DFT results

We ran r²SCAN on CsBe4As3 (space group P4/mmm) and found that its direction-averaged hole mass mh (harmonic mean) is 0.281 m0, its Hill-averaged shear modulus GH is 37.31 GPa, its Young's modulus (Voigt–Reuss–Hill average) is 89.59 GPa, its second-order elastic constant C11 is 136.0 GPa and its second-order elastic constant C12 is 7.76 GPa.
When CrCa₂O₃Br (space group P4/nmm, no. 129) is calculated with HSE06+D3(BJ) (remark: not the ground state), the ΔHf is -2.74 eV atom⁻¹.
When GaPt₃Y₄ (space group Pmm2, no. 25) is calculated with GGA-PBEsol, the cell volume per atom is 21.8 Å^3/atom.
When Hg₃SnCd₂Te₆ (space group Cm, no. 8) (under 4 GPa) is calculated with r²SCAN, the a is 14.08 Å, the length of lattice vector b is 4.238 Å, the cell parameter along the c axis is 12.02 Å, the D_calc is 8.775 g/cm³, the ⟨dNN⟩ is 2.964 Å and the shortest Sn nearest-neighbour distance is 2.979 Å.
We ran r²SCAN on In₂CuAgS₄ (space group I4̄2m, no. 121) (+1.12% [001]/[110] shear strain) and found that its median optical transition energy E_med is 4.561 eV, its elastic strain energy is 0.265 meV/atom and its shear stress σs is 0.328 GPa.
We ran GGA-PBEsol on Be2HgZnTeSe3 (space group Cm) (+0.8% biaxial strain in the (001) plane) and found that its direction-averaged hole mass mh (harmonic mean) is 0.241 m0, its elastic strain energy is 0.917 meV/atom and its mean in-plane stress σ∥ (positive = tensile) is 0.854 GPa.
We ran HSE on LiCdBN2 (space group I-4m2) and found that its ΔHf is -0.44 eV atom⁻¹.
When 2H-LiTaS2 (space group P63/mmc) (-1.5% uniaxial strain along [1-100]) is calculated with r²SCAN, the direction-averaged hole mass mh (harmonic mean) is 0.572 m0, the elastic strain energy is 2.309 meV/atom and the σ_uniaxial (tensile > 0) is -3.154 GPa.
When Co₂Fe₂Ni₃ (space group Imm2, no. 44) is calculated with PET-OMat-S (machine-learned potential), the ΔHf is -0.02 eV atom⁻¹.
We ran r²SCAN on Ru3ZnSi2 (space group P4/mmm) (at 6 GPa) and found that its computed electronic band gap is 0.00 eV.
We ran r²SCAN+D3(BJ) on CaAt₂ (space group P3̄m1, no. 164) ((0001) biaxial strain, ε = +1%) (remark: doubtful) and found that its electron band mass is 0.21 m0.
We ran r²SCAN on Hf₂CBi (space group P6₃/mmc, no. 194) and found that its D_calc is 13.23 g/cm³, its ⟨dNN⟩ is 2.501 Å, its a is 3.443 Å, its cell parameter along the c axis is 14.14 Å and its average Bi-site bond length (6 nearest neighbors) is 3.093 Å.